Simulation summary

With r²SCAN+rVV10, quasi-harmonic to first order, we obtain for copper manganese aluminum telluride (Cu4Mn13Al11Te32) [P-4, no. 81] an orientationally averaged coefficient of linear thermal expansion α at 300 K from r2SCAN with van der Waals interactions of 5.6 ×10⁻⁶ K⁻¹, an average linear thermal expansion coefficient from 300 to 1000 K calculated with r2SCAN of 6.1 ×10⁻⁶ K⁻¹, a r2SCAN-calculated mean Grüneisen constant at 300 K of 0.51 and a thermal pressure coefficient αK_T at 300 K calculated with r²SCAN of 0.67 MPa/K.